compound; symmetry; case; functional; remark; result
Si₀.₅Ge₀.₅(100) with every Si–Ge dimer saturated by OH (on Si) and H (on Ge), adjacent dimers in a row oppositely oriented; -; "surface Ge atom (bonded to O, Ge and 2 Si; 2.8 Å below the adsorbate-free surface's top heavy atom) beside reacted F2 (split into 2 × F (on Si)), areal coverage of 0.82 per square nanometer"; r2SCAN on r2SCAN+rVV10 geometries; "one random arrangement of the alloy; other products may be lower"; "ground-state QTAIM charge of Ge 0.40 e; net Bader charge of the core-ionized germanium atom, core-hole charge included 0.02 e"
Ge(100)-(2×1) with every dimer capped by one OH and one H, the OH groups aligned on one side of the row; -; "surface Ge atom (bonded to H and 2 Ge, and to C of the adsorbate; 1.5 Å below the adsorbate-free surface's top heavy atom) beside reacted C2H4 (inserted into a surface Ge-Ge bond), areal coverage of 0.78 per square nanometer"; r2SCAN on r2SCAN+rVV10 geometries; other products may be lower; "ground-state QTAIM charge of Ge 0.66 e; net Bader charge of the core-ionized germanium atom, core-hole charge included 0.41 e"
Ge on W's site in amorphous Ru46W28N26; -; mean over sites; r²SCAN; a learned potential made the glass; "net atomic charge of Ge from Bader analysis 0.68 e; volume of the Bader basin of Ge 12.3 Å^3; Ge magnetic moment 0 μB; shortest Ge–X distance (X = any atom) 1.94 Å"
cubic Y2O3; Ia-3; Ge on Y's site next to N on O's site, charge 0, on the Y site with 6 O at 2.25 to 2.33 Å, atom: Ge with 1 N at 1.83 Å and 3 O at 1.86 to 1.88 Å, part of the defect; r²SCAN; -; Ge Bader charge q (ground state) 2.22 e